Calculated properties

Within WC, ordered AlSb0.25As0.75 in P-43m, #215 (remark: doubtful: it includes the strain energy of another functional's geometry) is found to have a ΔE_mix vs. F-43m AlAs and F-43m AlSb of 26.88 meV atom⁻¹.

Within WC, ordered AlSb0.75As0.25 in P-43m, #215 (remark: doubtful: it includes the strain energy of another functional's geometry) is found to have a ΔE_mix vs. F-43m AlAs and F-43m AlSb of 22.76 meV atom⁻¹.

Within PBE, ordered AlSb0.5As0.5 in P-4m2, #115 (remark: doubtful: it includes the strain energy of another functional's geometry) is found to have a ΔE_mix vs. F-43m AlAs and F-43m AlSb of 33.88 meV atom⁻¹.